{"formula": "YAsS", "sg": "No. 64", "xc": "r2SCAN meta-GGA", "total magnetic moment per atom [Bohr magnetons per atom]": 0.00}
{"formula": "Ta2FeNiGe2", "sg": "Pmn21", "case": "(112) surface", "xc": "the study of adsorption in BEEF-vdW (on RPBE's structures)", "σ_BEEF-vdW(ΔE_ads(N)) [eV]": 0.23}
{"formula": "fergusonite GdTaO4", "sg": "No. 15", "xc": "r2SCAN meta-GGA", "min ω_opt(Γ) [1/cm]": 106}
{"formula": "Ni29Al5P5(001) surface", "sg": "No. 47", "xc": "r2SCAN meta-GGA", "WF [eV]": 5.31}
{"formula": "MgZnBe3Se3S2", "sg": "No. 36", "case": "carriers: holes", "xc": "HSE06 hybrid DFT", "remark": "or more", "HSE06-calculated hole mass mh along the highest-mass direction [m_e]": 50}
{"formula": "HfTi2", "sg": "P6/mmm", "case": "(11-22) surface", "xc": "r2SCAN meta-GGA", "WF [eV]": 3.80}
{"formula": "Ba9Pd6O2", "sg": "R3", "case": "(3-1-21) surface", "xc": "r2SCAN meta-GGA", "surface formation energy [J/m2]": 0.52}
{"formula": "Mg4Ta6Mo6InGeC9", "sg": "Cm", "xc": "r2SCAN meta-GGA", "average volume per atom [A^3/atom]": 13.8}
{"formula": "Y3Co2B2N3", "sg": "No. 139", "xc": "r2SCAN meta-GGA", "ΔEf [eV/atom]": -1.31}
{"formula": "Ni5Pt2Ge", "sg": "No. 71", "case": "H interstitial defect", "xc": "r2SCAN meta-GGA", "remark": "in a cell of 8 atoms", "binding energy for single-H insertion [eV]": -0.24, "relaxation volume of one H interstitial [Å^3]": 1.7}
{"formula": "Ca2PbSnTe4", "sg": "R-3m", "xc": "r2SCAN+rVV10", "total magnetic moment per atom [Bohr magnetons per atom]": 0.00}
{"formula": "MnCo10Ga4Al5", "sg": "No. 87", "xc": "r2SCAN meta-GGA", "theoretical density [g/cm3]": 7.64, "formation energy with respect to competing phases [meV/atom]": 14, "cohesive energy [eV/atom]": 4.35, "density of states at the Fermi level [per eV per atom]": 0.28}
{"formula": "Cs10Si4Te3", "sg": "No. 1", "xc": "r2SCAN meta-GGA", "bulk modulus B [GPa]": 9}
{"formula": "RhSe2", "sg": "No. 62", "xc": "r2SCAN meta-GGA", "theoretical density [g/cm3]": 7.34, "formation energy with respect to competing phases [meV/atom]": -34, "cohesive energy [eV/atom]": 4.02, "experiment": "RhSe2 (pyrite, Pa-3): density 8.03 g/cm³ (powder, experimental density)"}
{"formula": "TlZr2S4(001) surface", "sg": "No. 11", "case": "differently terminated", "xc": "r2SCAN meta-GGA", "surface formation energy [J/m2]": 0.22}
{"formula": "RbTaF6", "sg": "No. 148", "xc": "r2SCAN meta-GGA", "calculated Eg [eV]": 7.11}
{"formula": "Cs3Sc8Zr4O8N8", "sg": "Cm", "xc": "r2SCAN+rVV10", "ΔEf [eV/atom]": -2.65}
{"formula": "Ni2Pt7", "sg": "No. 162", "xc": "RPBE", "remark": "on (0001)", "electrochemical double layer capacitance per unit area at the RPBE level [μF/cm²]": 13.8, "zero-charge potential calculated with the RPBE functional [V]": 0.66}
{"formula": "CaNiSn2", "sg": "No. 63", "xc": "r2SCAN meta-GGA", "ΔEf [eV/atom]": -0.47}
{"formula": "HfVO3", "sg": "R-3", "xc": "r2SCAN+U", "theoretical density [g/cm3]": 7.78, "formation energy with respect to competing phases [meV/atom]": 61}
{"formula": "Al7Cr8Sb8PoO48", "sg": "No. 35", "xc": "r2SCAN+U", "remark": "the magnetic order is undecided", "total magnetic moment per atom [Bohr magnetons per atom]": 0.24}
{"formula": "SbSi2As9Te3Se3", "sg": "No. 146", "case": "H interstitial defect", "xc": "r2SCAN+rVV10, against HSE06's band edges", "remark": "relaxed again to a c axis 7% shorter than its try's", "donor ionization energy ΔED from the conduction band edge [eV]": 0.63, "EA − EV [eV]": 0.43, "distance of the deepest charge transition level from the closer band edge [eV]": 0.43, "defect formation energy of the +1 hydrogen interstitial at the valence band edge with respect to gaseous H2 [eV]": 0.74}
{"formula": "SbAs", "sg": "No. 198", "xc": "r2SCAN+rVV10", "theoretical density [g/cm3]": 5.80, "formation energy with respect to competing phases [meV/atom]": 50, "cohesive energy [eV/atom]": 2.89, "experiment": "SbAs (allemontite, R-3m): density 6.2 g/cm³"}
{"formula": "Li2RhZn", "sg": "No. 216", "xc": "r2SCAN meta-GGA", "theoretical density [g/cm3]": 5.77, "formation energy with respect to competing phases [meV/atom]": 9, "cohesive energy [eV/atom]": 2.81, "density of states at the Fermi level [per eV per atom]": 0.23}
{"formula": "Ti8N5", "sg": "No. 115", "xc": "r2SCAN meta-GGA", "ΔEf [eV/atom]": -1.58}
{"formula": "Fe9Zn", "sg": "R-3m", "case": "(0001) surface", "xc": "r2SCAN meta-GGA", "surface formation energy [J/m2]": 2.21}
{"formula": "NaAlGe", "sg": "No. 129", "xc": "r2SCAN+rVV10", "theoretical density [g/cm3]": 3.25, "formation energy with respect to competing phases [meV/atom]": -120, "cohesive energy [eV/atom]": 3.23, "density of states at the Fermi level [per eV per atom]": 0.10}
{"formula": "Rb2La2S3", "sg": "No. 166", "xc": "r2SCAN+rVV10", "energy barrier for interlayer sliding [meV/Å²]": 0.11, "interlayer sliding barrier (at the harder gap if there are two) [meV/Å²]": 0.11}
{"formula": "ScMoGaGe3(10-1) surface", "sg": "No. 5", "xc": "r2SCAN meta-GGA", "surface formation energy [J/m2]": 1.27}
{"formula": "YPd4HgCd", "sg": "No. 65", "xc": "DFT-LDA", "ΔEf [eV/atom]": -0.63}
{"formula": "Zn4Re2Te5O26", "sg": "No. 147", "xc": "r2SCAN+rVV10", "ΔEf [eV/atom]": -1.32}
{"formula": "Li17Al17As4Se8S20", "sg": "P-42m", "xc": "r2SCAN meta-GGA", "theoretical density [g/cm3]": 2.62, "formation energy with respect to competing phases [meV/atom]": 37, "cohesive energy [eV/atom]": 4.00}